When Pd$_9$CdIn$_2$ in P$\bar{3}$m1, #164 is calculated with SevenNet-0 (machine-learned potential), the lowest q = 0 optical phonon frequency ν$_{opt}$ (minus sign if imaginary) is 57.29 cm^-1.

When cubic ZnTe (under +3% shear between [001] and [110]) is calculated with r²SCAN+D3(BJ)-ATM, the lowest q = 0 optical phonon frequency ν$_{opt}$ (minus sign if imaginary) is 177.7 cm^-1, the direction-averaged optical dielectric constant is 7.844 and the zero-frequency electronic refractive index (directional average) is 2.801. In the lab, unstrained ZnTe (cubic, point group -43m, F-43m) shows a refractive index of 3.01 (single crystal, at 616 nm). In the lab, unstrained ZnTe (sphalerite, F-43m) shows an electronic permittivity of 7.28.

We ran PBEsol on Al$_4$PAs$_3$ in R3m, #160 (6 GPa) and found that its lowest q = 0 optical phonon frequency ν$_{opt}$ (minus sign if imaginary) is 53.60 cm^-1, its mean phonon thermal conductivity κ$_{ph}$ at a temperature of 300 K is 38.97 W/(m·K), its 300 K lattice thermal conductivity (LTC) transverse to the c axis is 42.01 W/(m·K) and its direction-averaged lattice contribution to the thermal conductivity at 300 K with every element isotopically pure is 38.97 W/(m·K).

When Hg2SSe in Pmm2 is calculated with r2SCAN, the lowest q = 0 optical phonon frequency ν$_{opt}$ (minus sign if imaginary) is 11.76 cm^-1.

We ran PBEsol on HfTi$_2$Zn$_3$ in P$\bar{3}$m1, #164 and found that its lowest q = 0 optical phonon frequency ν$_{opt}$ (minus sign if imaginary) is 100.1 cm^-1.

We ran PET-OMat-S (machine-learned potential) on ZnVO$_3$ in Cmcm, #63 and found that its lowest q = 0 optical phonon frequency ν$_{opt}$ (minus sign if imaginary) is 88.66 cm^-1.

When KTlH$_2$F$_4$ in I422, #97 is calculated with PBEsol, the lowest q = 0 optical phonon frequency ν$_{opt}$ (minus sign if imaginary) is 65.38 cm^-1, the direction-averaged optical dielectric constant is 2.499, the zero-frequency electronic refractive index (directional average) is 1.581 and the birefringence Δn (n$_e$ − n$_o$) is 0.003.

When BeCd$_3$S$_2$Te$_2$ in Cm, #8 is calculated with PBEsol, the lowest q = 0 optical phonon frequency ν$_{opt}$ (minus sign if imaginary) is 27.87 cm^-1.